{"compound": "beta-Ga2O3", "space_group": "C2/m", "system": "S on O's site next to a vacancy of O, charge +1, spin 1/2, on the O site with 3 Ga at a mean 1.91 Å and the O site with 3 Ga at a mean 1.91 Å, about C1 symmetry, nucleus: Ga with 5 O at 1.93 to 2.09 Å and 1 S at 2.37 Å, 4.5 Å from the atom with the most spin", "method": "PBEsol on HSE06 geometries", "remark": "this charge is never the stable one; the isotropic part lacks core polarization", "isotropic ⁶⁹Ga hyperfine coupling a [MHz]": 145, "axial ⁶⁹Ga hyperfine coupling b (A∥ = a + 2b) [MHz]": 3.84}
{"compound": "wet-etch cleavage of the B–N linkage in B(NH₂)₂–NHB(NH₂)₂ by F⁻ in aqueous solution, a cluster model for boron nitride", "system": "associative pathway, 3 additional explicit waters, etchant concentration 1 mol/L", "method": "LC-ωPBE-D3(BJ)/SMD//B3LYP-D4", "remark": "this method missed its lab check", "Gibbs energy of the reactant complex relative to the separated reactants (25 °C) [kJ/mol]": 37.3, "Gibbs energy of the first transition state relative to the separated reactants (B-F forms, 25 °C) [kJ/mol]": 105.8, "Gibbs energy of the first intermediate relative to the separated reactants (adduct, 25 °C) [kJ/mol]": 86.4, "Gibbs energy of the second transition state relative to the separated reactants (H transfer, 25 °C) [kJ/mol]": 102.2, "Gibbs energy of the second intermediate relative to the separated reactants (adduct, 25 °C) [kJ/mol]": 103.8, "Gibbs energy of the third transition state relative to the separated reactants (B-N breaks, 25 °C) [kJ/mol]": 127.2}